{"formula": "Re4LaGe2", "sg": "Cmmm", "case": "element: Ge", "xc": "r2SCAN, harmonic", "root-mean-square displacement of Ge along one axis at 298 K by r2SCAN [Å]": 0.063}
{"formula": "AlReGe", "sg": "I4mm", "case": "element: Ge", "xc": "r2SCAN, harmonic", "root-mean-square displacement of Ge along one axis at 298 K by r2SCAN [Å]": 0.058}
{"formula": "IrMgGe", "sg": "Pnma", "case": "element: Ge", "xc": "r2SCAN, harmonic", "root-mean-square displacement of Ge along one axis at 298 K by r2SCAN [Å]": 0.079}